Relaxed structures from a DFT study of one impact of a neutral 25 eV Xe atom on initially bare Si(100), with buckled dimers (p(2×2)), after adding 10.2 Cl per nm²; incident along the normal, on a line that passes 1.55 Å from Cl 0.7 Å below the top and 1.81 Å from Cl 1.9 Å below the top

They can include metastable forms, forms that only their symmetry keeps from distorting, and reference structures, such as a clean host or a free molecule. Many lattices were held, and may come from another functional. Learned potentials proposed many of the starting structures, and made any amorphous part.

A slab after an impact (24 Cl, 32 H and 144 Si atoms), relaxed in r2SCAN with the first 64 atoms held:
200
Lattice="10.8715 10.8715 0 -10.8715 10.8715 0 0 0 29.7" pbc="T T F"
H -1.903 3.509 2
H 3.515 3.532 2.007
H -0.791 4.621 2
H 4.622 4.638 2.007
H -4.622 6.233 2.007
H 0.791 6.251 2
H -3.515 7.339 2.007
H 1.903 7.362 2
H -7.338 8.945 2
H 3.533 8.945 2
H -1.92 8.968 2.007
H 8.951 8.968 2.007
H -6.227 10.056 2
H -0.814 10.074 2.007
H 4.644 10.056 2
H 10.057 10.074 2.007
H -10.057 11.669 2.007
H -4.644 11.687 2
H 0.814 11.669 2.007
H 6.227 11.687 2
H -8.951 12.775 2.007
H -3.533 12.798 2
H 1.92 12.775 2.007
H 7.338 12.798 2
H -1.903 14.381 2
H 3.515 14.404 2.007
H -0.791 15.492 2
H 4.621 15.51 2.007
H -4.622 17.105 2.007
H 0.791 17.123 2
H -3.515 18.211 2.007
H 1.903 18.234 2
Si 0 0 2.928
Si -2.718 2.718 2.928
Si 2.718 2.718 2.928
Si -5.436 5.436 2.928
Si 0 5.436 2.928
Si 5.436 5.436 2.928
Si -8.154 8.154 2.928
Si -2.718 8.154 2.928
Si 2.718 8.154 2.928
Si 8.154 8.154 2.928
Si -5.436 10.872 2.928
Si 0 10.872 2.928
Si 5.436 10.872 2.928
Si -2.718 13.589 2.928
Si 2.718 13.589 2.928
Si 0 16.307 2.928
Si -1.359 1.359 4.287
Si -4.077 4.077 4.287
Si 1.359 4.077 4.287
Si -6.795 6.795 4.287
Si -1.359 6.795 4.287
Si 4.077 6.795 4.287
Si -9.513 9.513 4.287
Si -4.077 9.513 4.287
Si 1.359 9.513 4.287
Si 6.795 9.513 4.287
Si -6.795 12.231 4.287
Si -1.359 12.231 4.287
Si 4.077 12.231 4.287
Si -4.077 14.948 4.287
Si 1.359 14.948 4.287
Si -1.359 17.666 4.287
Si 0.005 2.724 5.639
Si -2.734 5.439 5.614
Si -5.445 8.167 5.631
Si 0 8.161 5.622
Si -8.17 10.896 5.625
Si -2.711 10.865 5.638
Si 8.158 10.855 5.647
Si -5.434 13.588 5.632
Si 0.026 13.586 5.64
Si 5.444 13.57 5.639
Si -2.715 16.306 5.638
Si 2.712 16.307 5.649
Si -0.012 19.031 5.63
Si 2.717 5.435 5.653
Si 5.436 8.155 5.655
Si 2.729 10.857 5.652
Si 1.366 1.375 7.013
Si -1.387 4.079 6.953
Si -4.098 6.779 6.964
Si 1.351 6.829 6.983
Si -1.341 9.511 6.99
Si 4.08 9.503 7.042
Si -6.787 9.568 6.956
Si -4.063 12.241 6.975
Si 1.377 12.214 7.009
Si 6.774 12.18 7.004
Si -6.797 14.922 7.001
Si 4.068 14.912 6.984
Si -1.302 14.985 6.973
Si -4.086 17.644 7.002
Si 1.345 17.699 6.985
Si -1.349 20.378 7.018
Si -0.067 5.49 8.272
Si -2.742 8.149 8.291
Si -8.173 8.244 8.274
Si -5.452 10.921 8.342
Si -2.64 13.586 8.263
Si 8.154 13.552 8.292
Si 5.411 16.285 8.313
Si 0.012 0.019 8.372
Si 2.702 8.15 8.401
Si 5.436 10.843 8.442
Si 0.026 10.852 8.368
Si 2.755 13.54 8.382
Si -8.14 13.582 8.403
Si -5.44 16.264 8.36
Si 0.022 16.346 8.386
Si -2.706 18.984 8.355
Si 1.27 4.13 9.577
Si -4.105 9.5 9.615
Si -3.964 14.923 9.608
Si 6.79 14.884 9.625
Si 4.007 17.708 9.556
Si 4.014 6.705 9.726
Si -1.398 6.834 9.682
Si 6.801 9.406 9.74
Si -9.432 9.607 9.733
Si -1.35 12.221 9.673
Si 9.483 12.223 9.706
Si 1.396 14.935 9.677
Si 1.395 9.567 9.801
Si -6.744 12.248 9.825
Si -1.338 17.712 9.784
Si 4.095 12.221 9.853
Si -5.496 8.14 10.91
Si -0.02 2.808 10.969
Si -2.764 5.403 10.951
Si -2.758 10.823 10.96
Si -5.165 13.527 11.04
Si 0.025 13.586 11.008
Si 2.745 16.345 10.976
Si 2.483 5.447 11.056
Si 5.391 8.037 11.064
Si -0.067 8.216 11.053
Si 8.157 10.8 11.058
Si -2.719 16.267 11.078
Si 0.078 19.132 11.067
Si 5.515 13.609 11.157
Si -8.098 10.901 11.252
Si 2.73 10.914 11.299
Si -4.579 6.336 12.046
Si 4.617 15.531 12.224
Si -1.3 9.687 12.3
Si -4.532 17.136 12.285
Si 1.567 1.804 12.401
Si -1.444 4.111 12.362
Si 1.204 6.851 12.41
Si 9.841 9.845 12.411
Si -1.433 14.816 12.38
Si 1.277 17.599 12.365
Si -6.789 9.24 12.512
Si 4.118 9.362 12.524
Si -4.009 12.083 12.459
Si 6.876 12.162 12.458
Si 1.402 12.497 12.596
Si -5.778 15.103 12.656
Si 2.834 3.945 12.838
Si -0.231 0.908 13.633
Si -2.219 2.306 13.632
Si -0.431 11.392 13.63
Si 0.122 15.98 13.616
Si -2.191 12.996 13.672
Si -0.225 5.55 13.754
Si 2.861 7.781 13.776
Si -5.456 10.723 13.763
Si 5.458 10.835 13.81
Si 2.95 18.343 13.788
Cl -4.223 6.834 14.018
Cl -1.668 19.584 14.009
Si 1.836 14.445 14.109
Cl 6.71 6.842 14.23
Si 3.683 16.01 14.312
Si 3.406 5.591 14.42
Cl -4.905 14.503 14.462
Cl 4.099 12.138 14.658
Cl -6.913 11.799 14.771
Cl -1.148 7.022 14.855
Cl 0.436 4.232 15.226
Cl -4.211 9.973 15.217
Cl 6.437 10.043 15.422
Cl -0.537 16.72 15.424
Cl 2.374 8.786 15.508
Cl 8.04 13.68 15.535
Cl 2.339 19.307 15.508
Cl 0.14 0.403 15.59
Cl -0.28 10.674 15.555
Cl -2.305 13.408 15.692
Cl 1.432 13.67 15.986
Si 4.353 15.968 16.602
Si 3.549 5.309 16.76
Cl -5.065 6.432 17.133
Cl -7.289 14.197 17.237
Cl 4.937 14.145 17.298
Cl 5.27 6.181 17.426
Cl 2.679 16.514 17.635
Cl 2.009 6.145 17.808
